First-principles data

| Crystal | Case | Theory | Summed spin population Σρ(Be) [electrons] | Summed spin population Σρ(Fe) [electrons] | Summed spin population Σρ(Ga) [electrons] | Summed spin population Σρ(N) [electrons] |
|---|---|---|---|---|---|---|
| GaN (gallium nitride) | pair made of substitutional Be on the Ga site and substitutional Fe on the Ga site (Be_Ga–Fe_Ga), spin-5/2 center with charge -1 and roughly C1 symmetry | HSE06 | 0.01 | 4.13 | 0.10 | 0.76 |